amorphous InGaZnO4, In atom (with a share of the trapped electrons; neighbours O at 2.10, 2.13 and 2.14 Å; nearest metal In at 2.79 Å; 2.74 Å from the defect) at interstitial H (charge -1; as a hydroxyl; nearest metals Zn at 2.4 Å, Ga at 2.5 Å, Ga at 2.5 Å, In at 2.7 Å and Zn at 3.2 Å) | LAK on r2SCAN geometries (remark: such values missed their lab check, which had only other elements; a learned potential made the glass; metals trap two of the electrons, and in HSE06 such forms are almost never as stable as charge +1; includes a lasting rearrangement of the glass; the sign means little, as η is near 1) | ¹¹⁵In NQCC (C_Q): -231 MHz | EFG asymmetry parameter η: 0.81
a-InGaZnO (In:Ga:Zn = 4:1:1), In atom (bonded to 6 O; 2.83 Å from the defect) at an O vacancy holding two H (charge +2; as one H on metal and a hydroxyl; the missing O was bonded to 2 In, 1 Ga and 1 Zn; nearest metals In at 1.6 Å, Ga at 2.4 Å, In at 2.5 Å, Zn at 2.8 Å and In at 3.7 Å) | LAK on r2SCAN geometries (remark: such values missed their lab check, which had only other elements; a learned potential made the glass) | ¹¹⁵In NQCC (C_Q): 176 MHz
a-InGaZnO (In:Ga:Zn = 1:2:1), In atom (bonded to 5 O and 1 H; to 5 O without the defect; 1.90 Å from the defect) at interstitial H (charge -1; as H on metal; nearest metals Zn at 1.8 Å, In at 1.9 Å, Zn at 2.8 Å, Ga at 3.0 Å and Zn at 3.2 Å) | DFT (r2SCAN) (remark: such values missed their lab check, which had only other elements; a learned potential made the glass; usually not the lowest form at this charge; includes a lasting rearrangement of the glass) | ¹¹⁵In NQCC (C_Q): -198 MHz | EFG asymmetry parameter η: 0.28
a-InGaZnO (In:Ga:Zn = 2:1:1), In atom (bonded to 6 O; 3.67 Å from the defect) at an O vacancy holding one H (charge +1; as H on metal; the missing O was bonded to 1 In, 1 Ga and 1 Zn; nearest metals Ga at 1.7 Å, Zn at 2.1 Å, In at 2.1 Å, In at 3.6 Å and In at 3.8 Å) | DFT (r2SCAN) (remark: such values missed their lab check, which had only other elements; a learned potential made the glass) | ¹¹⁵In NQCC (C_Q): -111 MHz | EFG asymmetry parameter η: 0.82
amorphous In-Ga-Zn oxide (In:Ga:Zn = 1:3:2), In atom (bonded to 5 O; 3.00 Å from the defect) at interstitial H (charge -1; as a hydroxyl; nearest metals Ga at 2.5 Å, Zn at 2.5 Å, Ga at 2.6 Å, In at 3.0 Å and Zn at 3.4 Å) | LAK on r2SCAN geometries (remark: such values missed their lab check, which had only other elements; a learned potential made the glass; metals trap two of the electrons, and in HSE06 such forms are almost never as stable as charge +1; the sign means little, as η is near 1) | ¹¹⁵In NQCC (C_Q): -213 MHz
non-crystalline In-Zn oxide of metal composition In:Zn = 5:1, In atom (bonded to 5 O at 2.12 to 2.28 Å), defect-free, quenched sample 1 | HSE06 on r2SCAN geometries (remark: such values missed their lab check, which had only other elements; a learned potential made the glass; the sign means little, as η is near 1) | ¹¹⁵In NQCC (C_Q): -196 MHz
amorphous In-Ga-Zn oxide (In:Ga:Zn = 3:1:1), In atom (bonded to 5 O; 3.75 Å from the defect) at an O vacancy (charge +2; the missing O was bonded to 1 In and 3 Zn; nearest metals Zn at 2.2 Å, Zn at 2.6 Å, In at 2.7 Å, Zn at 2.7 Å and Zn at 3.3 Å) | LAK on r2SCAN geometries (remark: such values missed their lab check, which had only other elements; a learned potential made the glass) | ¹¹⁵In NQCC (C_Q): 189 MHz
a-InGaZnO (In:Ga:Zn = 3:1:2), In atom (bonded to 5 O; to 6 O without the defect; 2.47 Å from the defect) at an O vacancy holding one H (charge -1; as H on metal; the missing O was bonded to 3 In and 1 Zn; nearest metals Zn at 1.7 Å, In at 2.1 Å, In at 2.4 Å, In at 2.5 Å and In at 3.5 Å) | HSE06 on r2SCAN geometries (remark: such values missed their lab check, which had only other elements; a learned potential made the glass; it may ionize in a larger cell; metals trap two of the electrons, and in HSE06 such forms are almost never as stable as charge +1) | ¹¹⁵In NQCC (C_Q): -97 MHz
non-crystalline In-Zn oxide of metal composition In:Zn = 1:2, In atom (bonded to 6 O; 3.61 Å from the defect) at an O vacancy holding two H (charge 0; as two H on metals; the missing O was bonded to 4 In; nearest metals In at 2.3 Å, In at 2.6 Å, In at 2.6 Å, In at 2.8 Å and Zn at 3.0 Å) | HSE06 on r2SCAN geometries (remark: such values missed their lab check, which had only other elements; a learned potential made the glass) | ¹¹⁵In NQCC (C_Q): -235 MHz
a-InGaZnO (In:Ga:Zn = 10:1:1), In atom (bonded to 5 O; 3.62 Å from the defect) at an O vacancy holding one H (charge -1; as H on metal; the missing O was bonded to 3 In; nearest metals Ga at 1.6 Å, In at 2.1 Å, In at 2.1 Å, In at 2.2 Å and In at 3.9 Å) | DFT (r2SCAN) (remark: such values missed their lab check, which had only other elements; a learned potential made the glass; it may ionize in a larger cell; metals trap two of the electrons, and in HSE06 such forms are almost never as stable as charge +1) | ¹¹⁵In NQCC (C_Q): 199 MHz | EFG asymmetry parameter η: 0.51
a-InGaZnO (In:Ga:Zn = 4:2:3), In atom (bonded to 5 O; 3.18 Å from the defect) at interstitial H (charge -1; as H on metal; nearest metals Zn at 1.7 Å, Zn at 1.8 Å, In at 2.4 Å, In at 3.2 Å and Ga at 3.2 Å) | DFT (r2SCAN) (remark: such values missed their lab check, which had only other elements; a learned potential made the glass; usually not the lowest form at this charge; includes a lasting rearrangement of the glass) | ¹¹⁵In NQCC (C_Q): 158 MHz | EFG asymmetry parameter η: 0.70
non-crystalline In-Ga oxide of metal composition In:Ga = 1:2, In atom (bonded to 5 O and 1 H; to 6 O without the defect; 2.08 Å from the defect) at an O vacancy holding two H (charge +2; as one H on metal and a hydroxyl; the missing O was bonded to 1 In and 2 Ga; nearest metals Ga at 1.8 Å, In at 2.1 Å, Ga at 2.2 Å, In at 3.3 Å and Ga at 3.6 Å) | DFT (r2SCAN) (remark: such values missed their lab check, which had only other elements; a learned potential made the glass; the structure isn't a minimum in HSE06) | ¹¹⁵In NQCC (C_Q): 379 MHz | EFG asymmetry parameter η: 0.16